DFT results

Crystal	Symmetry	Theory	Result
Ga2RhY5	Pbam	DFT-r2SCAN	V/N 25.2 Å³ per atom
orthorhombic perovskite MgNaH3	-	DFT-HSE06	calculated lowest direct bandgap 4.53 eV; calculated Eg^SOC 4.53 eV
Na3CrSiO7C	P21/m	DFT-HSE06	calculated band gap Eg 4.96 eV
OsCrBiO6	P-31c	r2SCAN+U	shortest Os–O distance 1.92 Å; shortest Cr–O distance 1.96 Å; shortest Bi–O distance 2.35 Å
BaInBi3	Pmn21	r2SCAN+rVV10	ρ_calc 8.21 g/cm^3
U6Pd4Rb2Se17	P4/mnc	r2SCAN+rVV10	V/N 26.3 Å³ per atom
K2SrU2O7	I4/mmm	r2SCAN+U	E_hull 34 meV atom⁻¹; ρ_calc 6.03 g/cm^3
SnBeTl2Te4	I-42m	r2SCAN+rVV10	V/N 30.7 Å³ per atom
InNaO2	R-3m	DFT-r2SCAN	energy separation between the two highest valence bands 0.00 eV
NbHf3C4	Cmmm	DFT-r2SCAN	average Bader charge of Hf 2.05 e; average Bader charge of Nb 1.91 e; average Bader charge of C -2.02 e
Pt3V	Pm-3m	DFT-r2SCAN	density of states at the Fermi level 0.95 per eV per atom
La3SbTe2	Immm	r2SCAN+rVV10	volume-specific absorption cross-section σ_abs/V of a small sphere in H₂O (400–700 nm) 11 μm²/μm³; volume-specific absorption cross-section σ_abs/V of a small sphere in H₂O (700–1350 nm) 20 μm²/μm³
Zn2Ag4Ca3	C2/m	DFT-r2SCAN	elastic stiffness C46 -1.6 GPa
FeBPO4(OH)2	P3221	r2SCAN+U	effective density of states for holes at room temperature 9.2e+20 cm^-3; energy separation to the next valence band of the same spin 0.00 eV; depth of the opposite-spin valence-band top below the VBM 1.30 eV
LaPd2P2	I4/mmm	DFT-r2SCAN	interband contribution to ε2 at 0.5 eV 16; interband contribution to ε2 at 0.75 eV 11; interband contribution to ε2 at 1 eV 19; interband contribution to ε2 at 1.25 eV 21; interband contribution to ε2 at 1.5 eV 18; interband contribution to ε2 at 2 eV 11
Ti2LaSr3O8	P1	r2SCAN+U	mean Sr Bader volume 16.4 Å3; mean La Bader volume 18.8 Å3; mean Ti Bader volume 7.1 Å3; mean O Bader volume 14.0 Å3